First-principles data

We ran HSE06 on r²SCAN+rVV10 geometries on a Pca2_1 HfO2 (010) slab in vacuum (6 cation layers) (polar c axis, coverage of 1 H2O per 26 Å² on each face) (remark: not checked against measurements; sensitive to the arrangement of H; the k-mesh can miss a band edge) and found that its electron affinity (from the bulk band edge, mean of both faces) is 1.58 eV. We ran transition-state theory on rev-vdW-DF2//r²SCAN+rVV10 on the reaction N-Ti(NMe2)3* + NH3 → N-Ti(NH2)(NMe2)2* + HNMe2 (co-reactant's ligand exchange; following N-H* + Ti(NMe2)4 → N-Ti(NMe2)3* + HNMe2; the grafted Ti is bonded to one NH of the surface) on β-Si3N4(0001) bearing 6.0 NH2 groups and 6.0 NH groups per nm² (surface cell area 1.50 nm²) (remark: r2SCAN+rVV10 missed its lab check on barriers) and found that its log10 of the rate constant of crossing the barrier in s⁻¹ (from the adsorbed state, 300 °C) is 7.5 and its log10 of the rate constant of crossing the barrier in s⁻¹ (from the adsorbed state, 400 °C) is 8.4. When NaCl-type GaN with In substituting 16.7% of the cations (zero stress, one Ga40In8N48 special quasirandom structure (SQS)) is calculated with HSE06 on r²SCAN+rVV10 geometries (remark: the same calculation in r2SCAN+rVV10 missed its lab check), the energy relative to the wurtzite phase is 897.5 meV per formula unit. We ran HSE on a vacant Zr site in ordered Hf0.5Zr0.5O2 (No. 7) (polar orthorhombic phase, Hf and Zr in alternate (001) planes, charge -1, spin 1/2, about C1 symmetry, nucleus: Hf with 7 O at 2.02 to 2.24 Å, 4.57 Å from the atom with the most spin) (remark: the state is in doubt; the isotropic part lacks core polarization) and found that its isotropic ¹⁷⁷Hf hyperfine coupling a is 1.11 MHz and its axial ¹⁷⁷Hf hyperfine coupling b (A∥ = a + 2b) is 0.49 MHz. We ran RPBE on a single Ru adatom on the Co(0001) surface whose outermost layer is one-quarter Ge (remark: not checked against measurements; functionals disagree on its spin; the added element's arrangement is assumed) and found that its hopping diffusion barrier in the easiest direction is 0.203 eV and its barrier for exchange with a surface atom is 0.617 eV. When a Ga atom (bonded to 4 O; 3.77 Å from the defect) at an O vacancy holding one H (charge +1; as H on metal; the missing O was bonded to 1 In and 2 Ga; nearest metals Ga at 1.9 Å, In at 2.5 Å, Ga at 2.9 Å, Ga at 2.9 Å and Ga at 3.3 Å) in amorphous phase of In-Ga-Zn-O with 1:4:1 cation stoichiometry is calculated with LAK on r²SCAN geometries (remark: such values missed their lab check; a learned potential made the glass; the sign means little, as η is near 1), the quadrupole coupling C_Q of ⁷¹Ga is -16.1 MHz. We ran LC-ωPBE-D3(BJ)/SMD//B3LYP-D4 on the aq. reaction producing SiF(SiH3)2(OSiH3) + SiH4 from HF + Si(SiH3)3(OSiH3) (1 mol dm⁻³ in pure water, undissociated forms, no explicit solvent) (remark: checked against only a few measurements; the continuum hydrates HF too weakly) and found that its Gibbs energy of reaction at 25 °C is -114.4 kJ/mol. We ran optB88-vdW//rev-vdW-DF2 on the reaction Al(iPr-amd)Cl2* → Al(iPr-amd)Cl* + Cl* on Al/Ni-terminated NiAl(110) (iPr-amd: N,N'-diisopropylacetamidinate) (remark: this method puts whole depositions too far uphill) and found that its reaction energy (each species adsorbed separately) is 0.05 eV. When an O atom (bonded to 2 Ga and 2 Zn; 3.72 Å from the defect) at interstitial H (charge +1; as a hydroxyl; nearest metals Ga at 2.4 Å, Zn at 2.4 Å, In at 3.1 Å, Ga at 3.3 Å and Ga at 3.3 Å) in amorphous InGaZnO4 of low density (5.24 g/cm³) is calculated with LAK on r²SCAN geometries (remark: such values missed their lab check; a learned potential made the glass), the quadrupole coupling C_Q of ¹⁷O is 3.40 MHz. We ran r²SCAN on a N substitutional on O in alpha-Al2O3 (ground-state configuration in each charge state) (remark: not checked against measurements) and found that its relaxation volume (charge -1, Fermi level at the valence band top) is 3.2 Å³, its relaxation volume (charge -1, Fermi level at the conduction band bottom) is -4.8 Å³, its slope of the formation energy with tensile biaxial strain in the (001) plane (charge -1, Fermi level at the valence band top) is -168 meV/%, its slope of the formation energy with tensile strain under uniaxial stress along [100] (charge -1, Fermi level at the valence band top, minimum over orientations) is -65 meV/% and its slope of the formation energy with tensile strain under uniaxial stress along [100] (charge -1, Fermi level at the valence band top, maximum over orientations) is -49 meV/%. When the reaction [C4H9S]* + HfCl4 → Cl* + [C4H9S]HfCl3* at a full inhibitor layer of butanethiol (bound by BuSH + OH* → C4H9S* + H2O; 3.1 per nm²), less one molecule per cell, on OH-terminated amorphous Ta2O5 (4.7 OH nm⁻²) (1.27 nm² surface unit cell) is calculated with optB88-vdW//r²SCAN+rVV10 (remark: not checked against measurements; an unconfirmed saddle; one patch of a glass that a learned potential made; the slab has a lower form), the transition-state energy (relative to the separated reactants) is -1.13 eV and the activation barrier (from the adsorbed state) is 0.70 eV. We ran r²SCAN on an O atom (bonded to 1 Ga and 3 Zn; 2.84 Å from the defect) at an O vacancy (charge 0; the missing O was bonded to 1 Ga and 3 Zn; nearest metals Zn at 1.3 Å, Zn at 1.6 Å, Zn at 1.8 Å, Ga at 2.3 Å and Zn at 3.3 Å) in amorphous ternary oxide containing gallium and zinc in a mole ratio of 1 to 5 (remark: such values missed their lab check; a learned potential made the glass; the sign means little, as η is near 1) and found that its quadrupole coupling C_Q of ¹⁷O is -3.36 MHz and its field-gradient asymmetry η is 0.92.